Calculated properties

NiMoF$_6$ (R$\bar{3}$) by LDA+U -> largest atomic spin magnetic moment 1.695 μ_B
Ti2Fe2Ir2SnAl (P-4m2), -2% uniaxial strain along [110] by HISS (remark: doubtful: the cells may be in different spin or electronic states, so their differences needn't come from the stated change) -> largest atomic spin magnetic moment 0.929 μ_B, elastic strain energy 1.150 meV/atom, longitudinal stress in uniaxial tension (+) or compression (−) -7.445 GPa
Cu$_2$GaFeO$_4$ (P$\bar{6}$m2), +1.5% shear strain between [1-100] and [0001] by r2SCAN meta-GGA -> largest atomic spin magnetic moment 4.030 μ_B, elastic strain energy 0.223 meV/atom, τ 0.395 GPa
Mg$_6$FeS$_6$O$_2$ (I4/mmm) by r2SCAN meta-GGA -> largest atomic spin magnetic moment 1.966 μ_B